{"compound": "RbCu2TaSe4", "space_group": "Ama2", "method": "DD-r2SCANH with spin-orbit coupling", "energy by which the lowest direct gap exceeds the band gap with the DD-r2SCANH functional [eV]": 0.01}
{"compound": "Ti2MoB6", "space_group": "P6/mmm", "method": "DFT (r2SCAN)", "ρ_calc [g cm⁻³]": 5.53, "energy above the convex hull of competing phases [meV per atom]": 44, "cohesive energy (E_coh) [eV per atom]": 6.62, "density of states at the Fermi energy [per eV per atom]": 0.23}